Calculated properties

Within HSE03, W₂AuPd₃ (space group Pmm2) (ε_[001] = +2.4%, uniaxial) is found to have a frequency of the lowest Γ-point optical mode (negative values denote imaginary frequencies) of 73.02 cm-1.

Within DFT (r2SCAN), Cs₂Cd₂SnTe₄ (space group C2/m) (ε_[100] = -2%, uniaxial) is found to have a frequency of the lowest Γ-point optical mode (negative values denote imaginary frequencies) of 20.67 cm-1, an average ε∞ of 7.099 and a long-wavelength index of refraction (isotropic average) of 2.664.